Computed values

formula & case & theory & remark & ¹⁷O C_Q [MHz] \\
\hline
amorphous phase of InGaZnO$_{4}$ (270 K/ps quench) & O atom (bonded to 3 In and 1 Ga at 1.89 to 2.35 Å), defect-free, quenched sample 1 & r2SCAN with semicore states & such values missed their lab check; a learned potential made the glass & 1.94 \\